Simulation summary

hexagonal PdKCsSi2 (P-6m2, hexagonal) by HSE12 → calculated bandgap 1.15 eV
orthorhombic PdAgCsSe2 (Imm2, orthorhombic) by r2SCAN → calculated bandgap 0.25 eV
URuSb2 (P4/nmm) by HISS → calculated bandgap 0.00 eV
full-Heusler PbPd2Sc by r2SCAN → calculated bandgap 0.00 eV
InGaB2As4 (Cm), at 5 GPa by PBEsol (remark: doubtful: the gap is so narrow that the bands may be crossed or inverted) → calculated bandgap 0.05 eV
CdZn4S2Se3 (Imm2) by r²SCAN0 → calculated bandgap 3.28 eV
tetragonal TiNb8 (I4/mmm, tetragonal), -1.2% biaxial strain in the (100) plane by HSE06 → calculated bandgap 0.00 eV
triclinic In2Cu2MgS5 (P1, triclinic), P1 order by HSE06 → calculated bandgap 1.13 eV